{"compound": "TiMoNi2Al4", "space_group": "Pmm2", "system": "neutral Mo vacancy, 32-atom cell, from the pure elements", "method": "PBEsol", "defect formation energy [eV]": 1.53}
{"compound": "TaRu3B", "space_group": "Pm-3m", "system": "neutral vacancy on the Ta sublattice, vs. pure elements, 35 atoms/cell", "method": "SCAN+rVV10", "remark": "doubtful: it includes the strain energy of another functional's geometry", "defect formation energy [eV]": 4.75}
{"compound": "Li2MnTeO6", "space_group": "C2", "system": "neutral Te-on-Li antisite (6-fold site), 30-atom cell, from the pure elements", "method": "r2SCAN", "defect formation energy [eV]": 6.61}
{"compound": "LaHfGe3", "space_group": "P63/mmc", "system": "neutral He interstitial, 30-atom cell, from the pure elements", "method": "TM", "remark": "doubtful: it includes the strain energy of another functional's geometry", "defect formation energy [eV]": 2.04}